PbGeF8 (No. 148); r²SCAN; D_calc 5.09 g/cc; decomposition energy (negative if stable) 11 meV per atom; E_coh 3.66 eV per atom
Fe3Zn3O8 (No. 12); r²SCAN+U; D_calc 5.45 g/cc; decomposition energy (negative if stable) 37 meV per atom; electronic density of states at the Fermi level N(EF) 0.19 per eV per atom
BaNiTeO6 (P312); r²SCAN+rVV10; D_calc 5.47 g/cc; decomposition energy (negative if stable) -40 meV per atom; E_coh 4.66 eV per atom
ErLiS2 (No. 166); r²SCAN+rVV10; D_calc 5.04 g/cc; decomposition energy (negative if stable) -73 meV per atom
RhO2H (No. 31); r²SCAN; D_calc 6.87 g/cc; decomposition energy (negative if stable) -69 meV per atom
Fe4O5 (No. 63); r²SCAN; D_calc 5.74 g/cc; decomposition energy (negative if stable) 91 meV per atom; E_coh 5.16 eV per atom
FeLi3Se2I2 (No. 26); r²SCAN+rVV10; D_calc 3.81 g/cc; decomposition energy (negative if stable) 31 meV per atom; E_coh 3.30 eV per atom
RbAg2F7 (C2/c), no spin; r²SCAN; D_calc 4.36 g/cc; E_coh 2.88 eV per atom
TaAg2KS4 (No. 121); r²SCAN+rVV10; D_calc 4.82 g/cc; decomposition energy (negative if stable) 28 meV per atom; E_coh 4.33 eV per atom
Mn3(TeO3)4 (P-1); r²SCAN+U; D_calc 5.63 g/cc
Co2Sc3Si3 (No. 63); r²SCAN; D_calc 4.49 g/cc; decomposition energy (negative if stable) 4 meV per atom; E_coh 5.25 eV per atom; electronic density of states at the Fermi level N(EF) 0.40 per eV per atom
MnLiSi (No. 129); r²SCAN; D_calc 3.21 g/cc; decomposition energy (negative if stable) 148 meV per atom; E_coh 3.34 eV per atom; electronic density of states at the Fermi level N(EF) 0.27 per eV per atom